DFT results

DD-r2SCAN run on corundum (Al2O3), substitutional In on the Al site (In_Al), μ_tot(q = +1) = 1 μB, μ_tot(q = 0) = 0 μB (remark: such values missed their lab check) finished: effective phonon energy at charge +1, +1/0 configuration coordinate = 52 meV, relaxation energy in charge state 0, from the equilibrium geometry of charge state +1 = 1.61 eV, Huang–Rhys factor in charge state 0, starting from the geometry of charge state +1 = 24, effective phonon energy at charge 0, +1/0 configuration coordinate = 59 meV, emission bandwidth at 0 K for electron capture by a center of charge +1 = 0.79 eV
DFT-r2SCAN run on HfZrO4 (hafnium zirconium oxide) in No. 7, substitutional Sc on the Hf site (Sc_Hf), μ_tot(q = 0) = 1 μB, μ_tot(q = -1) = 0 μB (remark: the same atoms are lower as another defect; such values missed their lab check) finished: effective phonon energy at charge 0, 0/-1 configuration coordinate = 26 meV, relaxation energy in charge state -1, from the equilibrium geometry of charge state 0 = 0.94 eV, Huang–Rhys factor in charge state -1, starting from the geometry of charge state 0 = 22, effective phonon energy at charge -1, 0/-1 configuration coordinate = 36 meV, emission bandwidth at 0 K for electron capture by a center of charge 0 = 0.54 eV
DFT-r2SCAN run on wurtzite ZnO in No. 186, vacancy-N pair (V_Zn–N_O), μ_tot(q = +2) = 1 μB, μ_tot(q = +1) = 2 μB (remark: one charge is never the lowest (negative U); the same atoms are lower as another defect; it has rearranged away from the named sites; one vibration describes it poorly; such values missed their lab check) finished: effective phonon energy at charge +2, +2/+1 configuration coordinate = 55 meV, effective phonon energy at charge +1, +2/+1 configuration coordinate = 25 meV
DFT-r2SCAN run on monoclinic ZrO2 in P21/c, N on O's site, on the O site with 4 Zr neighbours at a mean 2.21 Å, net spin 1 μB at charge 0 and 0 μB at charge -1, in a metastable form at charge 0 (remark: one charge is never the lowest (negative U); such values missed their lab check) finished: effective phonon energy at charge 0, 0/-1 configuration coordinate = 34 meV, relaxation energy in charge state -1, from the equilibrium geometry of charge state 0 = 1.09 eV, Huang–Rhys factor in charge state -1, starting from the geometry of charge state 0 = 23, effective phonon energy at charge -1, 0/-1 configuration coordinate = 41 meV, emission bandwidth at 0 K for electron capture by a center of charge 0 = 0.55 eV
HISS run on wurtzite AlN in No. 186, substitutional Os on the Al site (Os_Al), μ_tot(q = -1) = 2 μB, μ_tot(q = -2) = 3 μB (remark: such values missed their lab check) finished: effective phonon energy at charge -1, -1/-2 configuration coordinate = 13 meV, relaxation energy in charge state -2, from the equilibrium geometry of charge state -1 = 1.40 eV, Huang–Rhys factor in charge state -2, starting from the geometry of charge state -1 = 79, effective phonon energy at charge -2, -1/-2 configuration coordinate = 16 meV
DFT-r2SCAN run on zincblende GaAs, Fe interstitial (Fe_i), μ_tot(q = +2) = 4 μB, μ_tot(q = +1) = 3 μB, q = +2 in a metastable atomic configuration (remark: one charge would lose its carrier to a band; such values missed their lab check) finished: effective phonon energy at charge +2, +2/+1 configuration coordinate = 10 meV, relaxation energy in charge state +1, from the equilibrium geometry of charge state +2 = 0.13 eV, Huang–Rhys factor in charge state +1, starting from the geometry of charge state +2 = 11, effective phonon energy at charge +1, +2/+1 configuration coordinate = 11 meV
HISS run on antiferrodistortive TiSrO3, substitutional Zn on the Ti site (Zn_Ti), μ_tot(q = -1) = 1 μB, μ_tot(q = -2) = 0 μB (remark: one charge is never the lowest (negative U); depends on the cell's size; may include a distortion of the host itself; such values missed their lab check) finished: effective phonon energy at charge -1, -1/-2 configuration coordinate = 27 meV, relaxation energy in charge state -2, from the equilibrium geometry of charge state -1 = 1.48 eV, Huang–Rhys factor in charge state -2, starting from the geometry of charge state -1 = 45, effective phonon energy at charge -2, -1/-2 configuration coordinate = 28 meV, emission bandwidth at 0 K for electron capture by a center of charge -1 = 0.56 eV
HISS run on InGaZnO4 (indium gallium zinc oxide) in No. 10, Li-F pair (Li_Zn–F_O), ordered cation arrangement, O site bonded to 3 In and 1 Zn at 2.12 Å on average, net magnetization 2 μB (q = +2), 1 μB (q = +1) (remark: such values missed their lab check) finished: effective phonon energy at charge +2, +2/+1 configuration coordinate = 31 meV, relaxation energy in charge state +1, from the equilibrium geometry of charge state +2 = 1.43 eV, Huang–Rhys factor in charge state +1, starting from the geometry of charge state +2 = 38, effective phonon energy at charge +1, +2/+1 configuration coordinate = 35 meV, emission bandwidth at 0 K for electron capture by a center of charge +2 = 0.56 eV
HISS run on monoclinic HfO2 in No. 14, H-vacancy pair (H_i–V_Hf), μ_tot(q = +1) = 0 μB, μ_tot(q = 0) = 1 μB, q = +1 in a metastable atomic configuration (remark: may be a broken-symmetry spin state; such values missed their lab check) finished: effective phonon energy at charge +1, +1/0 configuration coordinate = 26 meV, relaxation energy in charge state 0, from the equilibrium geometry of charge state +1 = 1.39 eV, Huang–Rhys factor in charge state 0, starting from the geometry of charge state +1 = 43, effective phonon energy at charge 0, +1/0 configuration coordinate = 28 meV, emission bandwidth at 0 K for electron capture by a center of charge +1 = 0.53 eV
DFT-r2SCAN run on bixbyite In2O3 in Ia-3, interstitial H next to interstitial O, net spin 0 μB at charge +1 and 1 μB at charge 0, in a metastable form at charge +1 (remark: one charge is never the lowest (negative U); one vibration describes it poorly; such values missed their lab check) finished: effective phonon energy at charge +1, +1/0 configuration coordinate = 37 meV, effective phonon energy at charge 0, +1/0 configuration coordinate = 28 meV
DFT-HSE06 run on anatase TiO2 in I41/amd, vacancy of Ti, net spin 2 μB at charge 0 and 1 μB at charge -1, in a metastable form at charge 0 (remark: one charge is never the lowest (negative U); one vibration describes it poorly; such values missed their lab check) finished: effective phonon energy at charge 0, 0/-1 configuration coordinate = 17 meV, Huang–Rhys factor in charge state -1, starting from the geometry of charge state 0 = 77, effective phonon energy at charge -1, 0/-1 configuration coordinate = 25 meV
DD-r2SCAN run on beta-Si3N4 in No. 176, Mg-Hf pair (Mg_Si–Hf_Si), μ_tot(q = +1) = 1 μB, μ_tot(q = 0) = 0 μB, q = 0 in a metastable atomic configuration (remark: such values missed their lab check) finished: effective phonon energy at charge +1, +1/0 configuration coordinate = 58 meV, relaxation energy in charge state 0, from the equilibrium geometry of charge state +1 = 0.98 eV, Huang–Rhys factor in charge state 0, starting from the geometry of charge state +1 = 13, effective phonon energy at charge 0, +1/0 configuration coordinate = 67 meV, emission bandwidth at 0 K for electron capture by a center of charge +1 = 0.66 eV